DFT results

| compound | case | method | remark | result |
|---|---|---|---|---|
| freestanding (110)-oriented Hf₀.₅Zr₀.₅O₂ thin film 5 cation layers thick, cut from the ferroelectric orthorhombic Pca2_1 phase | clean slab, c as the polar axis, Hf layers alternating with Zr layers | one-shot HSE06 on r2SCAN+rVV10 orbitals and geometries | this method missed its lab check; the k-mesh can miss a band edge | E_vac − E_VBM(bulk) on the side with the higher vacuum level 7.18 eV; ionization energy (IE) from the bulk VBM to the lower of the two faces' vacuum levels 6.91 eV |
| freestanding (001)-oriented ZrO₂ thin film 12 cation layers thick, cut from the ferroelectric orthorhombic Pca2_1 phase | P along c, adsorption of 1 OH⁻ on the P+ surface and 1 H⁺ on the P− surface per 27 Å² | one-shot HSE06 on r2SCAN+rVV10 orbitals and geometries | not checked against measurements; sensitive to the arrangement of H; the k-mesh can miss a band edge | surface ionization energy at the positive end of the polarization 7.59 eV; ionisation energy I of the surface with negative bound charge 7.22 eV; χ (P⁺ surface) 2.38 eV; Eea (negatively polarised face) 2.01 eV; theoretical E_gap (counting any surface states) 5.21 eV |
| substrate-free HfO₂ film 5 cation layers thick, cut parallel to the (1̄11) plane of the monoclinic P21/c crystal | O → NH substitution, 4 per 44 Å² on each side | r2SCAN+rVV10 | the same calculation in HSE06 missed its lab check; sensitive to the arrangement of H; the k-mesh can miss a band edge | average bulk-referenced IP of the two surfaces 5.38 eV |